Computed values

r2SCAN on HSE06 geometries gives C_Si-C_i in diamond cubic Si [Fd-3m] (charge 0, spin 1, about D2d symmetry, nucleus: Si with 4 Si at 2.35 Å, 5.49 Å from the atom with the most spin, mean of 8 alike) (remark: the isotropic part lacks core polarization) an isotropic ²⁹Si hyperfine parameter A_iso of -7.02 MHz and a ²⁹Si anisotropic HFCC A_aniso (A∥ = A_iso + 2A_aniso) of -0.58 MHz. PBEsol on HSE06 geometries predicts that the point defect B_i in 4H-SiC [P6_3mc] (4H polytype, charge 0, spin 1/2, about Cs symmetry, nucleus: Si with 4 C at 1.86 to 1.90 Å, 4.38 Å from the atom with the most spin, mean of 2 alike) (remark: this charge is never the stable one; rough, as it's sensitive to the k-mesh; the isotropic part lacks core polarization) has an isotropic ²⁹Si hyperfine parameter A_iso of -13.4 MHz and a ²⁹Si anisotropic HFCC A_aniso (A∥ = A_iso + 2A_aniso) of -0.98 MHz. PBEsol on HSE06 geometries predicts that the point defect P_Si in beta-Si3N4 (charge 0, spin 1/2, about C1 symmetry, nucleus: Si with 4 N at 1.72 to 1.74 Å, 3.15 Å from the atom with the most spin) (remark: this charge is never the stable one; the isotropic part lacks core polarization) has an isotropic ²⁹Si hyperfine parameter A_iso of -137 MHz and a ²⁹Si anisotropic HFCC A_aniso (A∥ = A_iso + 2A_aniso) of -7.76 MHz.